[LAK] V8Ga2C3N3 (space group P-3m1), Ta substituting for V (next to 3 N), 12.5% Ta: electronic density of states near the Fermi level (within about 0.4 eV) = 0.518 states/eV per atom
[PBEsol] orthorhombic LaTiO3, Ru at the Ti position, 1/8 substitution: electron spin polarization in an energy window around E_F = 18.49 %
[PBEsol] RuRh4 (space group I4/m), (001) surface, 3.8 Å film: electronic density of states near the Fermi level (within about 0.2 eV) = 2.094 states/eV per atom
[LDA] LaBiO4 (space group C2/c, #15), (001) slab, 4.1 Å thick film: E_vac − E_CBM = 4.9 eV